Simulation summary

Formula; Case; Functional; Remark; Surface segregation energy (bulk CoSi₂ substitutional site → Ru fracture face, negative if segregation is favored) [eV]
W_Si at the CoSi₂(111)/Ru(0001) coincidence interface (Si-terminated CoSi₂); one impurity atom per 0.86 nm², near-coincidence match of 7:13 surface cells, in-plane rotation 5.2°, misfit accommodated by straining the ruthenium 2% and 2%; DFT-r2SCAN; "not checked against measurements; an idealized interface, with no sites tried inside the Ru; the conductor would break within itself first"; 2.59